First-principles data

Within r²SCAN, an O atom (bonded to 1 Ga and 2 Zn; 2.88 Å from the defect) at an O vacancy holding one H (charge +1; as H on metal; the missing O was bonded to 2 In and 1 Ga; nearest metals Ga at 1.7 Å, In at 2.0 Å, In at 2.4 Å, Ga at 3.3 Å and Zn at 3.8 Å) in underdense amorphous InGaZnO<sub>4</sub> of density 4.75 g/cm³ (remark: not checked against measurements; a learned potential made the glass; without the cell's charged background, about 0.2 eV higher per unit of positive charge; with the core hole its sign may differ) is found to have an initial-state O 1s binding-energy shift (relative to its element's mean in the defect-free film) of 0.15 eV and an initial-state O 1s binding-energy shift (relative to the same atom without the defect) of 0.32 eV.